| Compound | Space group | System | Theory | Calculated band gap [eV] | experimental value |
|---|---|---|---|---|---|
| (10$\bar{1}$0)-oriented hcp Cu surface | - | d$_{slab}$ = 10.9 Å | r2SCAN | 0.00 | bulk Cu (phase not stated): band gap 0 eV (a metal, no gap) |
| WAlN2 | Cm | - | PBE | 0.00 | - |
| La$_2$OS$_2$ | Pnma | - | HSE06@PBE | 3.19 | - |
| (11$\bar{2}$0)-oriented WC-type MoC surface | - | d$_{slab}$ = 10.2 Å | r2SCAN | 0.00 | bulk MoC (phase not stated): band gap 0 eV (a metal, no gap) |
| InOBr | Pmmn | sheet, 1 layer | HSE06@PBE | 3.46 | - |
| (10$\bar{1}$0)-oriented ordered Ga$_{0.5}$Al$_{0.5}$ surface | R$\bar{3}$m | d$_{slab}$ = 10.1 Å | rSCAN | 0.00 | - |
| (001)-oriented cristobalite SiO$_2$ surface | P4$_1$2$_1$2 | d$_{slab}$ = 7.1 Å | PBE0@PBE | 6.34 | bulk SiO2 (amorphous): band gap 8.9 eV (approximate) |
| ordered In$_{0.75}$Ga$_{0.25}$N | Cm | - | r2SCAN | 0.41 | - |
| Sr$_2$HfPbO$_6$ | P4/mmm | - | HSE06@PBE | 3.56 | - |
| (100)-oriented Ru$_2$CoAl$_3$ surface | Cmmm | d$_{slab}$ = 8.3 Å | PBE | 0.00 | - |
| (100)-oriented MgZnHgTe$_3$ surface | Imm2 | d$_{slab}$ = 4.5 Å | PBE | 2.20 | - |
| (110)-oriented ordered Sn$_{0.25}$Si$_{0.25}$Ge$_{0.5}$ surface | I$\bar{4}$2d | H-terminated 6.2 Å slab | HSE06@PBE | 1.96 | - |